[DFT (r2SCAN)] Cd2Hg2SSe3 [P3m1]: G_Hill = 14.10 GPa, E_VRH = 38.83 GPa, C11 = 72.43 GPa, C12 = 45.96 GPa, C13 = 37.90 GPa, C33 = 83.48 GPa
[MACE-MPA-0 (machine-learned potential)] tetragonal Rb3OsS4 [#139] (remark: doubtful: it relaxed to a cell whose proportions differ from the given one's by over 8%): C44 = 4.84 GPa, ν_H = 0.296, polycrystalline longitudinal sound velocity = 2.779 km/s, transverse sound velocity v_t of the polycrystalline aggregate = 1.497 km/s, θ_D from the mean sound velocity = 155.6 K
[TASK] triclinic AlGaP2Te4Se4 [#1], +0.5% uniaxial strain parallel to [100]: m_e* = 0.72 mₑ
[r2SCAN+D3(BJ)] Zr2Pt2Se7Te [P3m1], +3.6% shear strain between [1-100] and [11-20]: electronic density of states near the Fermi level (within about 0.4 eV) = 0.184 states/eV per atom, strain-induced change in total energy = 4.764 meV per atom, shear stress τ = 1.766 GPa
[M11-L] monoclinic MnFe3N4 [#7] (remark: doubtful: the average over energy may be far from the value at the Fermi level itself, and can even change the other way): electronic density of states near the Fermi level (within about 0.4 eV) = 0.482 states/eV per atom
[DFT-LDA] hexagonal NbNiAs [#189]: electronic density of states near the Fermi level (within about 0.2 eV) = 0.622 states/eV per atom, G_Hill = 78.55 GPa, E_VRH = 210.4 GPa, C11 = 321.5 GPa, C12 = 138.6 GPa, C13 = 193.8 GPa
[hybrid DFT (HSE06)] trigonal Si3GeSn2 [#156]: calculated band gap = 0.00 eV
[DFT (PBEsol)] rhombohedral Na2Li2SrP2 [#166]: mean atomic volume = 20.5 A^3/atom
[DFT (PBEsol)] monoclinic Ba2Ca2Zn2AsPBi2 [#8]: mean atomic volume = 28.5 A^3/atom
[hybrid DFT (HSE06)] Al3As2Sb [Immm] (remark: doubtful: it includes the strain energy of another functional's geometry): formation enthalpy = -0.17 eV/atom
[DFT (r2SCAN)] hexagonal CaPtS3 [#194]: calculated band gap = 0.49 eV
[vdW-DF-C09] trigonal GeSnS2Te2 [#164]: formation enthalpy = -0.23 eV/atom